Computed values

We ran detailed balance with unit sticking on r2SCAN+rVV10//rev-vdW-DF2 on SiH4 adsorbed on the Si-terminated CoSi2(111) surface (remark: the same calculation in rev-vdW-DF2 missed its lab check on binding energies; an adsorbed state has a lower form, perhaps behind a barrier) and found that its log10 of the thermal desorption rate constant k_des in s⁻¹ at 200 °C is 11.8, its log10 of the thermal desorption rate constant k_des in s⁻¹ at 300 °C is 12.0 and its log10 of the thermal desorption rate constant k_des in s⁻¹ at 400 °C is 12.1.

When CH4 adsorbed on HfN(100) exposing both Hf and N atoms is calculated with detailed balance with unit sticking on r2SCAN+rVV10//rev-vdW-DF2 (remark: the same calculation in rev-vdW-DF2 missed its lab check on binding energies; the program warned about an electronic state), the log10 of the thermal desorption rate constant k_des in s⁻¹ at 200 °C is 11.0, the log10 of the thermal desorption rate constant k_des in s⁻¹ at 300 °C is 11.4 and the log10 of the thermal desorption rate constant k_des in s⁻¹ at 400 °C is 11.6.

We ran detailed balance with unit sticking on optB88-vdW//rev-vdW-DF2 on CO2 adsorbed on Al-terminated γ-TiAl(110) (remark: the same calculation in rev-vdW-DF2 missed its lab check on binding energies) and found that its log10 of the thermal desorption rate constant k_des in s⁻¹ at 200 °C is 3.0, its log10 of the thermal desorption rate constant k_des in s⁻¹ at 300 °C is 5.3 and its log10 of the thermal desorption rate constant k_des in s⁻¹ at 400 °C is 6.9.

When H2 adsorbed on Si-terminated NiSi2(111) is calculated with detailed balance with unit sticking on optB88-vdW//rev-vdW-DF2 (remark: the same calculation in rev-vdW-DF2 missed its lab check on binding energies), the log10 of the thermal desorption rate constant k_des in s⁻¹ at 200 °C is 11.1, the log10 of the thermal desorption rate constant k_des in s⁻¹ at 300 °C is 11.1 and the log10 of the thermal desorption rate constant k_des in s⁻¹ at 400 °C is 11.0.

We ran detailed balance with unit sticking on optB88-vdW//rev-vdW-DF2 on CH3CH(CH3)NCH2 adsorbed on NiSi(111) exposing both Ni and Si atoms (remark: the same calculation in rev-vdW-DF2 missed its lab check on binding energies) and found that its log10 of the thermal desorption rate constant k_des in s⁻¹ at 200 °C is -7.2, its log10 of the thermal desorption rate constant k_des in s⁻¹ at 300 °C is -2.7 and its log10 of the thermal desorption rate constant k_des in s⁻¹ at 400 °C is 0.4.

We ran detailed balance with unit sticking on optB88-vdW//rev-vdW-DF2 on CH2CO on Ru(10-11) (remark: the same calculation in rev-vdW-DF2 missed its lab check on binding energies) and found that its log10 of the thermal desorption rate constant k_des in s⁻¹ at 200 °C is -7.6, its log10 of the thermal desorption rate constant k_des in s⁻¹ at 300 °C is -3.1 and its log10 of the thermal desorption rate constant k_des in s⁻¹ at 400 °C is 0.0.

We ran detailed balance with unit sticking on r2SCAN+rVV10//rev-vdW-DF2 on MoOF2 adsorbed on Mo(111) (remark: the same calculation in rev-vdW-DF2 missed its lab check on binding energies) and found that its log10 of the thermal desorption rate constant k_des in s⁻¹ at 200 °C is -48.6, its log10 of the thermal desorption rate constant k_des in s⁻¹ at 300 °C is -36.8 and its log10 of the thermal desorption rate constant k_des in s⁻¹ at 400 °C is -28.6.

We ran detailed balance with unit sticking on r2SCAN+rVV10//rev-vdW-DF2 on P(CH3)3 adsorbate on the aluminum-terminated (001) face of θ-CuAl2 (remark: the same calculation in rev-vdW-DF2 missed its lab check on binding energies) and found that its log10 of the thermal desorption rate constant k_des in s⁻¹ at 200 °C is 3.0, its log10 of the thermal desorption rate constant k_des in s⁻¹ at 300 °C is 5.2 and its log10 of the thermal desorption rate constant k_des in s⁻¹ at 400 °C is 6.8.

We ran detailed balance with unit sticking on rev-vdW-DF2 on adsorbed N2 on Si-terminated tetragonal MoSi2(112) (remark: this method missed its lab check on binding energies) and found that its log10 of the thermal desorption rate constant k_des in s⁻¹ at 200 °C is 12.1, its log10 of the thermal desorption rate constant k_des in s⁻¹ at 300 °C is 12.2 and its log10 of the thermal desorption rate constant k_des in s⁻¹ at 400 °C is 12.2.

When HCOOH adsorbed on Ir(211) is calculated with detailed balance with unit sticking on RPBE//rev-vdW-DF2 (remark: the same calculation in rev-vdW-DF2 missed its lab check on binding energies), the log10 of the thermal desorption rate constant k_des in s⁻¹ at 200 °C is 12.0, the log10 of the thermal desorption rate constant k_des in s⁻¹ at 300 °C is 12.7 and the log10 of the thermal desorption rate constant k_des in s⁻¹ at 400 °C is 13.2.

When TiBr4 adsorbed on Si/Ti-terminated C54-TiSi2(131) (axes a < b < c) is calculated with detailed balance with unit sticking on RPBE//rev-vdW-DF2 (remark: the same calculation in rev-vdW-DF2 missed its lab check on binding energies; some starts fell apart, so it may be short-lived), the log10 of the thermal desorption rate constant k_des in s⁻¹ at 200 °C is 0.0, the log10 of the thermal desorption rate constant k_des in s⁻¹ at 300 °C is 3.0 and the log10 of the thermal desorption rate constant k_des in s⁻¹ at 400 °C is 5.0.

We ran detailed balance with unit sticking on optB88-vdW//rev-vdW-DF2 on Al(C2H5)2(MeCp) adsorbed on Al/Sc-terminated Al3Sc(111) (remark: the same calculation in rev-vdW-DF2 missed its lab check on binding energies) and found that its log10 of the thermal desorption rate constant k_des in s⁻¹ at 200 °C is 0.5, its log10 of the thermal desorption rate constant k_des in s⁻¹ at 300 °C is 3.7 and its log10 of the thermal desorption rate constant k_des in s⁻¹ at 400 °C is 5.9.

We ran detailed balance with unit sticking on rev-vdW-DF2 on adsorbed CH2CNH on the Si-terminated (011) facet of IrSi (axes chosen so that b < a < c) (remark: this method missed its lab check on binding energies) and found that its log10 of the thermal desorption rate constant k_des in s⁻¹ at 200 °C is -7.0, its log10 of the thermal desorption rate constant k_des in s⁻¹ at 300 °C is -2.5 and its log10 of the thermal desorption rate constant k_des in s⁻¹ at 400 °C is 0.6.

When O2 adsorbed on CoSi(100) exposing both Co and Si atoms is calculated with detailed balance with unit sticking on RPBE//rev-vdW-DF2 (remark: the same calculation in rev-vdW-DF2 missed its lab check on binding energies; some starts fell apart, so it may be short-lived), the log10 of the thermal desorption rate constant k_des in s⁻¹ at 200 °C is -0.8, the log10 of the thermal desorption rate constant k_des in s⁻¹ at 300 °C is 2.2 and the log10 of the thermal desorption rate constant k_des in s⁻¹ at 400 °C is 4.3.

We ran detailed balance with unit sticking on RPBE//rev-vdW-DF2 on Rh(CH2CHCH2)3 on Rh(211) (remark: the same calculation in rev-vdW-DF2 missed its lab check on binding energies; some starts fell apart, so it may be short-lived) and found that its log10 of the thermal desorption rate constant k_des in s⁻¹ at 200 °C is -0.7, its log10 of the thermal desorption rate constant k_des in s⁻¹ at 300 °C is 2.6 and its log10 of the thermal desorption rate constant k_des in s⁻¹ at 400 °C is 4.8.

When Al(C2H5)F2 adsorbed on CoAl(110) exposing both Al and Co atoms is calculated with detailed balance with unit sticking on optB88-vdW//rev-vdW-DF2 (remark: the same calculation in rev-vdW-DF2 missed its lab check on binding energies), the log10 of the thermal desorption rate constant k_des in s⁻¹ at 200 °C is -1.0, the log10 of the thermal desorption rate constant k_des in s⁻¹ at 300 °C is 2.3 and the log10 of the thermal desorption rate constant k_des in s⁻¹ at 400 °C is 4.5.

We ran detailed balance with unit sticking on r2SCAN+rVV10//rev-vdW-DF2 on cyclopentadiene adsorbed on Al/Ir-terminated IrAl(110) (remark: the same calculation in rev-vdW-DF2 missed its lab check on binding energies) and found that its log10 of the thermal desorption rate constant k_des in s⁻¹ at 200 °C is -6.8, its log10 of the thermal desorption rate constant k_des in s⁻¹ at 300 °C is -2.4 and its log10 of the thermal desorption rate constant k_des in s⁻¹ at 400 °C is 0.6.

We ran detailed balance with unit sticking on r2SCAN+rVV10//rev-vdW-DF2 on cyclo[C(CHCH3)CHCHCHCH] adsorbed on Ni(111) (remark: the same calculation in rev-vdW-DF2 missed its lab check on binding energies) and found that its log10 of the thermal desorption rate constant k_des in s⁻¹ at 200 °C is -13.0, its log10 of the thermal desorption rate constant k_des in s⁻¹ at 300 °C is -7.5 and its log10 of the thermal desorption rate constant k_des in s⁻¹ at 400 °C is -3.6.

We ran detailed balance with unit sticking on rev-vdW-DF2 on Si3H8 adsorbed on the Si-terminated NbSi2(10-12) surface (remark: this method missed its lab check on binding energies; some starts fell apart, so it may be short-lived) and found that its log10 of the thermal desorption rate constant k_des in s⁻¹ at 200 °C is 2.6, its log10 of the thermal desorption rate constant k_des in s⁻¹ at 300 °C is 5.5 and its log10 of the thermal desorption rate constant k_des in s⁻¹ at 400 °C is 7.5.

When SiH3OC(CH3)(CHC(CH3)(O))* on Pt(111) is calculated with detailed balance with unit sticking on r2SCAN+rVV10//rev-vdW-DF2 (remark: the same calculation in rev-vdW-DF2 missed its lab check on binding energies; a lower, chelated state may have been missed), the log10 of the thermal desorption rate constant k_des in s⁻¹ at 200 °C is 0.9, the log10 of the thermal desorption rate constant k_des in s⁻¹ at 300 °C is 3.8 and the log10 of the thermal desorption rate constant k_des in s⁻¹ at 400 °C is 5.9.

When HCN adsorbed on Al-terminated RuAl(100) is calculated with detailed balance with unit sticking on rev-vdW-DF2 (remark: this method missed its lab check on binding energies), the log10 of the thermal desorption rate constant k_des in s⁻¹ at 200 °C is 1.4, the log10 of the thermal desorption rate constant k_des in s⁻¹ at 300 °C is 4.2 and the log10 of the thermal desorption rate constant k_des in s⁻¹ at 400 °C is 6.1.

We ran detailed balance with unit sticking on optB88-vdW//rev-vdW-DF2 on CH2CHCCH(ads) on β-Mo2N(001) (Mo/N-term.) (remark: the same calculation in rev-vdW-DF2 missed its lab check on binding energies; the program warned about an electronic state) and found that its log10 of the thermal desorption rate constant k_des in s⁻¹ at 200 °C is -18.0, its log10 of the thermal desorption rate constant k_des in s⁻¹ at 300 °C is -11.6 and its log10 of the thermal desorption rate constant k_des in s⁻¹ at 400 °C is -7.0.

When adsorbed CH2CCHC(CH2)OH on the Si-terminated (011) facet of PtSi (axes chosen so that b < a < c) is calculated with detailed balance with unit sticking on rev-vdW-DF2 (remark: this method missed its lab check on binding energies), the log10 of the thermal desorption rate constant k_des in s⁻¹ at 200 °C is -12.5, the log10 of the thermal desorption rate constant k_des in s⁻¹ at 300 °C is -7.1 and the log10 of the thermal desorption rate constant k_des in s⁻¹ at 400 °C is -3.3.

When SiCl3N(CH3)2 on Si-terminated TiSi(210) (b < c < a setting) is calculated with detailed balance with unit sticking on rev-vdW-DF2 (remark: this method missed its lab check on binding energies), the log10 of the thermal desorption rate constant k_des in s⁻¹ at 200 °C is 8.7, the log10 of the thermal desorption rate constant k_des in s⁻¹ at 300 °C is 10.1 and the log10 of the thermal desorption rate constant k_des in s⁻¹ at 400 °C is 11.1.

When SiF4 adsorbed on the Si-terminated TaSi2(10-12) surface is calculated with detailed balance with unit sticking on optB88-vdW//rev-vdW-DF2 (remark: the same calculation in rev-vdW-DF2 missed its lab check on binding energies), the log10 of the thermal desorption rate constant k_des in s⁻¹ at 200 °C is 12.1, the log10 of the thermal desorption rate constant k_des in s⁻¹ at 300 °C is 12.5 and the log10 of the thermal desorption rate constant k_des in s⁻¹ at 400 °C is 12.7.